Calculated properties

Crystal & Space group & Functional & Formation energy per atom [eV/atom] \\
\hline
N11 Si6 Sm3 & #100 & r2SCAN meta-GGA & -1.53 \\